PBEsol predicts that hexagonal ordered Sc0.75Ga0.25N (P-6m2, No. 187) has a cell volume per atom of 13 Å³/atom. PET-OMat-S (machine-learned potential) predicts that bcc Bi has a relative energy E_rel (reference: R-3m structure) of 229.5 meV per atom. PET-OMat-S (machine-learned potential) predicts that rhombohedral RuIrSi4 (R-3m, No. 166) (remark: doubtful: it relaxed to a cell whose proportions differ from the given one's by over 8%) has a Hill shear modulus of 46.95 GPa, a Hill Young's modulus EH of 129.2 GPa, an elastic stiffness constant C11 of 241.8 GPa, an elastic stiffness constant C12 of 138.5 GPa, an elastic stiffness constant C13 of 137.0 GPa and an elastic stiffness constant C33 of 254.8 GPa. PBEsol predicts that cubic Sn2MgIn (Fm-3m, No. 225) (lattice fixed to that of Sn2AuIn) (remark: doubtful) has a density of states N(E) averaged over approximately EF ± 0.2 eV of 0.483 states/eV per atom and a Fermi-surface average of vF of 9.029 10⁵ m/s. r²SCAN+rVV10 gives monoclinic CrF2 (P21/c, No. 14) a net spin moment of 1.3 μ_B/atom. rSCAN gives a nanosheet of ZrSe2 an E_vac − E_VBM of 6.7 eV. PET-OMat-S (machine-learned potential) gives Pt5Pd3Pb2Ge2 (Pmm2) (at 4.5 GPa) a cell volume per atom of 17 Å³/atom. PBEsol gives orthorhombic ordered Ti0.5Hf0.5O2 (Cmmm, No. 65) ((001) biaxial strain, ε = -0.8%) a unit cell dimension a of 6.569 Å, a lattice parameter b of 6.623 Å, a unit cell dimension c of 3.109 Å, a density of 7.128 g/cm³, an average distance from each atom to its closest neighbor of 1.974 Å and a shortest O nearest-neighbour distance of 1.939 Å. Experiment gives unstrained Ti0.5Hf0.5O2 (Pbcn) a density of 7.21 g/cm³.